Crystal	Symmetry	Functional	Density of electronic states at εF [per eV per atom]
FeNi	Pmmn, no. 59	DFT (r2SCAN)	0.68
mercury monohydride	Fddd, no. 70	r²SCAN+rVV10	0.071